Formula & Symmetry & Functional & Cell volume per atom [Å3/atom] \\
\hline
Co3La4NiO10 & P-1 & hybrid DFT (HSE06) & 13 \\
Be3HgMgTe6Zn & Cm & hybrid DFT (HSE06) & 27 \\